Computed values

Ru(0001), with a quarter layer of O in hcp hollows (2×2), band of the antisymmetric deformation of CH3 bonded to N (mixed with the umbrella of CH3 bonded to N; the highest in wavenumber of 3 such; one mode per cell) at the reacting site after the step SiMe3(NMe2) → SiMe3* + NMe2*, 1.0 nm² cell by r²SCAN+rVV10 (remark: the product may have lower forms) -> relative contribution of the named vibration to the band 65 %
θ-TaN(0001), with a full layer of NH in the places of the next N, band of the bend of NH bonded to three Ta (mixed with the symmetric Ta-N stretch of NH bonded to three Ta; the 2nd highest in wavenumber of 3 such; 10 modes per cell), slab model with a cell area of 0.9 nm² by r²SCAN+rVV10 (remark: an idealized termination) -> relative contribution of the named vibration to the band 76 %
NH2-terminated α-cristobalite SiO2(101) (4.9 NH2/nm²), band of the wag of NH2 bonded to Hf and Si (mixed with the rock of NH2 bonded to Si; Si-N stretch of NH2 bonded to Si; the lower in wavenumber of 2 such; one mode per cell) at the reacting site after the step N-H* + HfCl4 → N-HfCl3* + HCl, slab model with a cell area of 1.6 nm² by r²SCAN+rVV10 (remark: one of several forms of this termination; the product may have lower forms) -> relative contribution of the named vibration to the band 35 %
bare Mo(110) surface, band of the umbrella of CH3 bonded to Mo and Si (mixed with the antisymmetric deformation of CH3 bonded to Mo and Si; 3 modes per cell) at the reacting site after the step SiMe3(NMe2) → SiMe3* + NMe2*, slab model with a cell area of 1.1 nm² by r²SCAN+rVV10 (remark: the product may have lower forms) -> relative contribution of the named vibration to the band 53 %
bare W(110) surface, band of the bend of CH bonded to two C and W (mixed with the C-C stretch of CH bonded to two C and W; the 4th highest in wavenumber of 7 such; 2 modes per cell) at the reacting site after the step aniline → NHPh* + H* (aniline dissociates at a bond to H), slab model with a cell area of 1.1 nm² by r²SCAN+rVV10 (remark: the product may have lower forms) -> relative contribution of the named vibration to the band 51 %
bare monoclinic HfO2(-111), band of the skeletal bend at N bonded to two C, Hf and Si (mixed with the skeletal bend at Si bonded to two C, N and O; one mode per cell) at the reacting site after the step SiMe2(NMe2)2 → SiMe2(NMe2)* + NMe2*, 1.3 nm² cell by r²SCAN+rVV10 (remark: the product may have lower forms) -> relative contribution of the named vibration to the band 38 %
bare AlN(10-10), band of the rock of CH3 bonded to N (the higher in wavenumber of 2 such; 4 modes per cell) at the reacting site after the step Hf(NMe2)4 → Hf(NMe2)3* + NMe2*, 0.9 nm² cell by r²SCAN+rVV10 (remark: the product may have lower forms) -> relative contribution of the named vibration to the band 72 %
β-Si3N4(0001) with NH2 and NH coverages of 6.0 and 6.0 nm⁻², band of the rock of NH2 bonded to Hf (one mode per cell) at the reacting site before the step N-H* + N-Hf(NH2)3* → (N)2Hf(NH2)2* + NH3 (earlier: HfCl4 binds at N-H and loses Cl as HCl, then NH3 replaces the grafted group's Cl with NH2, releasing HCl (three times)), slab model with a cell area of 1.5 nm² by r²SCAN+rVV10 (remark: less sure, as it couples to atoms that were held) -> relative contribution of the named vibration to the band 61 %